## TiTa2O7 in P-1, (10-1) surface
r2SCAN results
surface energy: 0.9 J/m²

## TiV₂O₄(OH)₂ in Pnma
r2SCAN+U results
magnetic moment: 0.0 μ_B/atom

## CsNb₁₆Si₄Te₁₆ in P4/m
r2SCAN+rVV10 results
bulk modulus B_0: 27 GPa

## Ca₄As₂O in I4̄2d, (101) facet
r2SCAN+rVV10 results
remark: may be polar
surface energy: 0.9 J/m²